First-principles data

crystal; space group; case; functional; energy relative to the unstrained cell [meV/atom]; mean in-plane stress, positive in tension [GPa]
ordered Ge₀.₇₅Si₀.₂₅O₂; R3̄; -2% biaxial strain parallel to (101̄0); DFT-PBEsol; 12.95; -12.60
GeBi₂Te₄; R3m; (0001)-plane biaxial strain: +3%, cell clamped out of plane; GFN1-xTB (tight binding); 20.45; 3.306